Calculated properties

## Zn₄KP₃ (R-3m), (11-20) surface, 10.0-Å-thick slab
PBEsol results
E_vac − E_VBM: 4.20 eV

## SrNiGa3 (I4mm), (100) surface, 4.3 Å film
HSE06 results
calculated bandgap energy: 0.00 eV

## Be2GeSiP4 (I-4), S substituting for P, 1 in 16
OFR2 results
remark: doubtful: it includes the strain energy of another functional's geometry
ΔE_sub: 0.35 eV

## ScLiK₂Cl₆ (I4/m), (100) surface, 13.8-Å-thick slab
MACE-MPA-0+D3(BJ) (machine-learned potential) results
γ_surf: 0.44 J m-2